Calculated properties

formula & symmetry & case & theory & result & measured \\
\hline
MgTaAu6 & P4/mmm & -2.4% biaxial strain in the (100) plane & DFT-r2SCAN & c lattice constant 8.184 angstrom; mass density 16.49 g/cm3; mean nearest-neighbour distance 2.846 angstrom; smallest first-neighbour distance of gold 2.832 angstrom; maximum first-shell bond length around gold 2.985 angstrom; lattice strain perpendicular to the (100) planes 4.395 % & - \\
tetragonal FeNiPt$_{2}$ & P4/mmm & uniaxial strain ε = -0.5% along [100] & DFT-PBEsol & c lattice constant 3.640 angstrom; mass density 15.91 g/cm3; mean nearest-neighbour distance 2.628 angstrom; smallest first-neighbour distance of iron 2.628 angstrom; maximum first-shell bond length around iron 2.690 angstrom; strain averaged over the two transverse directions 0.186 % & unstrained FeNiPt2 (ferronickelplatinum, P4/mmm): a = 3.871, c = 3.635 Å, density = 15.39 g/cm³ \\